The H_i–As_Si center in α-quartz SiO2 (lowest-energy configuration for each charge state) was studied in r2SCAN (remark: the pair may not be bound; not checked against measurements), where its transition level (-2/0) above Ev equals 5.96 eV, its pressure derivative of the (0/-2) level position above the valence-band maximum equals 9 meV/GPa and its pressure coefficient of the (0/-2) transition level relative to the conduction band, as depth below the CBM equals 84 meV/GPa.
the first transition state for cleavage of the Si–O bond in the SiO2 cluster model Si(OSiH3)2(OH)-OSiH3 by NH2O⁻ in aqueous solution (3 further explicit waters, etchant at 1 mol/L, associative path; at this point: Si-O forms and 2 H transfers) was studied in B3LYP-D4/C-PCM, where its Si–O distance to the leaving group equals 1.696 Å, its modulus of the imaginary frequency ωi equals 166 1/cm, its incipient Si–O bond length equals 2.235 Å and its entering group–reaction centre–leaving group angle equals 176 deg.